Simulation summary

DFT-r2SCAN run on MgGa2Te4 [I-4], Cd substituting for Mg, 1 in 5 finished: lattice constant a = 6.218 Å, lattice constant c = 11.84 Å, mean distance from the doped site to its 4 nearest neighbours = 2.842 Å, change in volume per atom = 0.052 %
DFT-HSE06 run on Ni6S2Si [I4mm], (100) slab, 5.2 Å film finished: computed band gap = 0.00 eV
PET-OMAD-S (machine-learned potential) run on Ca3Pd2As4 [C2/m], neutral Ca-on-Pd antisite, 36-atom cell, from the pure elements finished: formation energy = 0.55 eV
HSE03 run on In2Te3 [R-3c], (0001) surface, 10.0 Å film (remark: doubtful: this k-mesh is coarse for a metal) finished: ionization potential = 5.79 eV
DFT-PBEsol run on Br6CdCsSc [P312], (11-20) slab, 10.5 Å film finished: surface energy = 0.15 J/m²
DFT-PBEsol run on Ti2WB2 [P4/mbm], (100) surface, 12.0 Å film finished: work function = 3.92 eV
AM05 run on chalcopyrite zinc tin nitride, (110) slab, 5.0 Å film finished: electron affinity = 4.42 eV
DFT-r2SCAN run on HfTaN [P4/nmm], Nb substituting for Ta, 1 in 8 finished: density of states within about 0.4 eV of the Fermi level = 0.421 states/eV per atom